Task: estimate the LAK on r2SCAN geometries result for a Ga atom (bonded to 5 O; 3.78 Å from the defect) at an O vacancy holding two H (charge +2; as one H on metal and a hydroxyl; the missing O was bonded to 1 In, 1 Ga and 2 Zn; nearest metals Ga at 1.9 Å, Zn at 2.1 Å, Zn at 2.5 Å, In at 2.6 Å and Ga at 3.5 Å) in InGaZnO4 (amorphous, quench rate = 3 K/ps) (remark: such values missed their lab check; a learned potential made the glass; includes a lasting rearrangement of the glass).
Answer: quadrupole coupling C_Q of ⁷¹Ga -17.2 MHz

Q: What does HSE06-D3(BJ)//r2SCAN+rVV10 give for an inhibitor layer of butanoic acid (bound by nPrCOOH + OH* → C4H7O2* + H2O) on amorphous SiO2 with a methylated surface, used as a model of SiOCH, having 2.8 Si-CH3 and 1.4 OH per square nanometer (1.45 nm² cell) (remark: r2SCAN+rVV10 missed its lab check on layers' densities and losses; another form might fill its gaps; one patch of a glass that a learned potential made; the slab may have a lower form)?
A: The reaction energy per added molecule (from 0 to 0.7 per nm²) is -0.17 eV and the reaction energy per added molecule (from 0.7 to 1.4 per nm²) is 0.79 eV.

Q: What does ωB97M-V//r2SCAN+rVV10 give for the reaction aniline → NHPh* + H* (by N-H scission) on bare amorphous HfO2 substrate (1.19 nm² cell) (remark: r2SCAN+rVV10 missed its lab check on barriers; one patch of a glass that a learned potential made)?
A: The activation barrier (from the adsorbed state) is 0.71 eV and the transition-state energy (relative to the separated reactants) is -1.56 eV.

Q: What does RPBE ΔSCF on r2SCAN+rVV10 geometries give for an Al atom (bonded to 4 Mo of the surface) of the adsorbed product of the step AlMe* → Al* + Me* (earlier: AlMe3 monomer dissociates at its bond to Me, then the fragment gives Me to the face) on clean Mo(110) (coverage 0.89 per nm²) (remark: its lab check passed, but had no case like this; its calibration, in a metal, may not carry over; the product may have lower forms)?
A: The core-level Al 2p3/2 binding energy (from the Fermi level, calibrated to one measured line) is 71.84 eV.

Q: What does rev-vdW-DF2 give for CCH2CHC on CN/Ru(0001) at a precoverage of 2.0 CN/nm² (1.02 nm² cell)?
A: The shortest bond from adsorbate C to surface Ru is 1.98 Å, the longest C-C bond length within the adsorbate is 1.53 Å and the C-H bond length within the adsorbate is 1.10 Å.

Task: estimate the r2SCAN+rVV10 result for HBr adsorbed on Si(100)-(2×1), with one NH2 and one H on each dimer, and every NH2 on the same side of the row (coverage 0.85 per nm², intact) (remark: at best metastable, as a reacted form is lower in r2SCAN+rVV10).
Answer: shortest nonbonded distance from adsorbate H to surface H 1.70 Å and largest change in Br-H bond length on adsorption 0.024 Å

Task: estimate the rev-vdW-DF2 result for the reaction TiHCpCl2* → TiCpCl2* + H* on Al-terminated Al3Ti(110).
Answer: Ti-H distance in the transition state (breaking bond) 2.50 Å, magnitude of the transition state's imaginary frequency (rigid slab) 410 cm-1, net Bader charge on the adsorbate in the transition state -1.47 e and zero-point correction to the forward barrier -0.07 eV